Calculated properties

rev-vdW-DF2 predicts that solid Hf(C5H5)2(OMe)Cl (molecular crystal, space group Pbca, 8 formula units per primitive cell, hypothetical packing copied from the Ti analogue) has a d$_{avg}$(Hf–Cl) of 2.462 angstrom, a d$_{avg}$(Hf–O) of 1.941 angstrom, a d$_{avg}$(Hf–C) of 2.514 angstrom, a closest intermolecular C···H contact of 2.68 angstrom, a shortest C···C contact between neighboring molecules of 3.27 angstrom and a closest intermolecular Cl···H contact of 2.75 angstrom. rev-vdW-DF2 gives solid Hf(C5Me5)(iPr-famd)Cl2 (molecular crystal, space group P212121, 4 formula units per primitive cell, hypothetical packing copied from the Zr analogue, an ordered model of a disordered crystal) a d$_{avg}$(Hf–Cl) of 2.426 angstrom, a d$_{avg}$(Hf–N) of 2.201 angstrom, a d$_{avg}$(Hf–C) of 2.487 angstrom, a closest intermolecular C···H contact of 2.66 angstrom, a closest intermolecular Cl···H contact of 2.74 angstrom and a shortest H···H contact between neighboring molecules of 2.15 angstrom.